First-principles data

Within PBE0-D3(BJ)//ωB97X-D3(BJ), the product complex for the gas-phase ligand-exchange reaction GaF3 + AlCl3 → GaClF2 + AlCl2F (singlet) (remark: not checked against measurements) is found to have a 298 K enthalpy referenced to the isolated reactants of -233.2 kJ/mol.